First-principles data

Si0.5Ge0.5 grown pseudomorphically on Si(001), Ge atom (bonded to 3 Si at 2.41 to 2.43 Å; 2.1 Å from the defect's centre; 1.9 Å into the Si0.5Ge0.5 from the interface) at a Si vacancy (charge -2; 0.7 Å into the Si0.5Ge0.5 from the interface) in a stack
functional: HSE06 ΔSCF
remark: atoms' shifts narrowly missed their lab check; one small model of the interface
core-level Ge 2p binding-energy shift (relative to the same atom without the defect): -1.31 eV

m-zirconium(IV) oxide, Ge–Mg complex (Ge_Zr–Mg_Zr), charge -2, atom: Ge with 6 O at 1.83 to 2.18 Å, part of the defect
functional: HSE06 ΔSCF on r2SCAN geometries
remark: such values missed their lab check
core-level Ge 2p binding-energy shift (relative to Ge on Zr's site at charge 0): -0.42 eV

HfO2 with an interfacial layer of SiO2 on Si0.75Ge0.25(001) strained to match silicon, Ge atom (bonded to 3 Si at 2.38 to 2.44 Å; 2.1 Å from the defect's centre; 3.1 Å into the Si0.75Ge0.25 from the Si0.75Ge0.25/SiO2 interface at the channel's upper face) at a Si vacancy (charge -2; 1.7 Å into the Si0.75Ge0.25 from the Si0.75Ge0.25/SiO2 interface at the channel's upper face) in a stack
functional: r2SCAN ΔSCF on HSE06 geometries
remark: atoms' shifts narrowly missed their lab check; one small model of the interface; the alloy is an ordered stand-in; atoms move off their sites
core-level Ge 2p binding-energy shift (relative to the mean line inside the Si0.75Ge0.25 without the defect): -1.38 eV

GeO2 on Ge(001), Ge atom (bonded to 1 H at 1.62 Å and 3 Ge at 2.44 Å; bonded to the added H; 3.9 Å into the Ge from the interface) at interstitial H (charge -1; 5.0 Å into the Ge from the interface) in a stack
functional: r2SCAN ΔSCF on HSE06 geometries
remark: atoms' shifts narrowly missed their lab check; one small model of the interface
core-level Ge 2p binding-energy shift (relative to the same atom without the defect): -0.52 eV

alpha-aluminum(III) oxide (R-3c), Ge–Y complex (Ge_Al–Y_Al), charge -1, atom: Ge with 6 O at 2.06 to 2.32 Å, part of the defect
functional: PBEsol ΔSCF on r2SCAN geometries
remark: such values missed their lab check
core-level Ge 2p binding-energy shift (relative to Ge on Al's site at charge +1): -2.86 eV